Calculated properties

## cementite-type Pd3Si, single strontium impurity atom
DFT-r2SCAN results
remark: it replaces Pd
heat of solution at saturation: 2.06 eV
change of volume: 16.9 Å³ per solute atom

## GaPtTh (space group P-62m), single manganese impurity atom
DFT-r2SCAN results
remark: it replaces Ga
heat of solution at saturation: 0.14 eV
change of volume: 1.8 Å³ per solute atom
solute moment: 4.2 μB

## TaN (space group P-62m), dilute Zr solute on Ta's site
DFT-r2SCAN results
heat of solution at saturation: -0.18 eV
change of volume: 2.9 Å³ per solute atom

## As3Ba (space group C2/m), single aluminum impurity atom
r²SCAN+rVV10 results
remark: it replaces As
heat of solution at saturation: 1.26 eV
change of volume: 4.2 Å³ per solute atom